With DFT (r2SCAN), we obtain for Sr2Ca3Pd2 (C2/m) a partial DOS of Sr 4d states at E_F per eV and Sr atom of 0.46, a partial DOS of Ca 3d states at E_F per eV and Ca atom of 0.30 and a partial DOS of Pd 4d states at E_F per eV and Pd atom of 0.058. With DFT (r2SCAN), we obtain for MgTi2Pd8 (No. 12) a partial DOS of Ti 3d states at E_F per eV and Ti atom of 1.30 and a partial DOS of Pd 4d states at E_F per eV and Pd atom of 0.27. Calculations on Ba2Pt3SnO12 (No. 8) with DFT (r2SCAN) yield a partial DOS of Ba 5d states at E_F per eV and Ba atom of 0.046, a partial DOS of Pt 5d states at E_F per eV and Pt atom of 0.42, a partial DOS of Sn 5s states at E_F per eV and Sn atom of 0.006, a partial DOS of Sn 5p states at E_F per eV and Sn atom of 0.016 and a partial DOS of O 2p states at E_F per eV and O atom of 0.27. Calculations on Sr4InSi (C2/c) with DFT (r2SCAN) yield a partial DOS of Sr 4d states at E_F per eV and Sr atom of 0.20, a partial DOS of In 5s states at E_F per eV and In atom of 0.006, a partial DOS of In 5p states at E_F per eV and In atom of 0.72 and a partial DOS of Si 3p states at E_F per eV and Si atom of 0.30. With DFT (r2SCAN), we obtain for ZrNi9Zn2 (No. 123) a partial DOS of Zr 4d states at E_F per eV and Zr atom of 0.27, a partial DOS of Ni 3d states at E_F per eV and Ni atom of 0.64 and a partial DOS of Zn 3d states at E_F per eV and Zn atom of 0.019. With DFT (r2SCAN), we obtain for Mn2RhPt5 (No. 55) a partial DOS of Mn 3d states at E_F per eV and Mn atom of 0.24, a partial DOS of Rh 4d states at E_F per eV and Rh atom of 1.19 and a partial DOS of Pt 5d states at E_F per eV and Pt atom of 0.65. Calculations on La2Ni4SnAs3 (No. 115) with DFT (r2SCAN) yield a partial DOS of La 5d states at E_F per eV and La atom of 0.46, a partial DOS of La 4f states at E_F per eV and La atom of 0.097, a partial DOS of Ni 3d states at E_F per eV and Ni atom of 0.65, a partial DOS of Sn 5s states at E_F per eV and Sn atom of 0.086, a partial DOS of Sn 5p states at E_F per eV and Sn atom of 0.28 and a partial DOS of As 4s states at E_F per eV and As atom of 0.035. With DFT (r2SCAN), we obtain for Sc2NiGa (No. 225) a partial DOS of Sc 3d states at E_F per eV and Sc atom of 0.54, a partial DOS of Ni 3d states at E_F per eV and Ni atom of 0.53, a partial DOS of Ga 4s states at E_F per eV and Ga atom of 0.018 and a partial DOS of Ga 4p states at E_F per eV and Ga atom of 0.42. With DFT (r2SCAN), we obtain for VBe12 (I4/mmm) a partial DOS of V 3d states at E_F per eV and V atom of 0.69. Calculations on antiperovskite Ni3PdN with DFT (r2SCAN) yield a partial DOS of Ni 3d states at E_F per eV and Ni atom of 1.51, a partial DOS of Pd 4d states at E_F per eV and Pd atom of 0.65 and a partial DOS of N 2p states at E_F per eV and N atom of 0.43. With DFT (r2SCAN), we obtain for Ca2Pd3Ge4Si (P-4m2) a partial DOS of Ca 3d states at E_F per eV and Ca atom of 0.27, a partial DOS of Pd 4d states at E_F per eV and Pd atom of 0.23, a partial DOS of Ge 4s states at E_F per eV and Ge atom of 0.051, a partial DOS of Ge 4p states at E_F per eV and Ge atom of 0.42 and a partial DOS of Si 3p states at E_F per eV and Si atom of 0.14. With DFT (r2SCAN), we obtain for Mg3Rh5Si6 (No. 59) a partial DOS of Rh 4d states at E_F per eV and Rh atom of 0.27 and a partial DOS of Si 3p states at E_F per eV and Si atom of 0.20.